Simulation summary

In$_x$Al$_{1-x}$As (x = 0.375)/In$_x$Al$_{1-x}$As (x = 0.5625), pseudomorphic on InP(001) was studied in HSE06 + spin-orbit coupling, where its electron barrier from the first layer into the second equals -0.255 eV, its hole barrier from the first layer into the second equals -0.063 eV, its calculated first layer's gap equals 1.611 eV and its calculated second layer's gap equals 1.293 eV.

BaZr$_x$Sn$_{1-x}$O$_3$ (x = 0.5)/SrZr$_x$Hf$_{1-x}$O$_3$ (x = 0.75), pseudomorphic on LaInO$_3$(001) was studied in a dielectric-dependent hybrid + spin-orbit coupling (remark: this method failed a lab check: barrier for electrons), where its electron barrier from the first layer into the second equals -0.597 eV.

Within HSE06 + spin-orbit coupling, Al$_{0.1875}$Ga$_{0.8125}$As$_{0.0625}$P$_{0.9375}$/AlP, pseudomorphic on GaP(001) is found to have an electron barrier from the first layer into the second of -0.510 eV, a hole barrier from the first layer into the second of 0.544 eV, a calculated first layer's gap of 2.170 eV and a calculated second layer's gap of 2.204 eV.

Sr0.5Ca0.5Hf0.25Sn0.75O3/PbHf0.25Sn0.75O3 on SrHfO3(001) was studied in a dielectric-dependent hybrid + spin-orbit coupling (remark: this method failed a lab check: barrier for electrons), where its electron barrier from the first layer into the second equals -0.218 eV.